Calculated properties

- phosphorus(III) oxide (Fd-3m, no. 227): LDA calculated band gap Eg 3.93 eV
- ordered In0.5Ga0.5S0.25Se0.75 (P3m1, no. 156): PBEsol harmonic average of the effective mass of holes over crystal directions 0.351 m_0
- Mn-Fe-Ga-Bi compound Mn3Fe3GaBi (P-6m2, no. 187): PET-OMat-S (machine-learned potential) bulk modulus B 64 GPa
- Ge7C (P3m1, no. 156), under +1.5% shear between [0001] and [1-100]: MACE-MPA-0 (machine-learned potential) elastic strain energy 0.435 meV/atom, shear stress component 0.450 GPa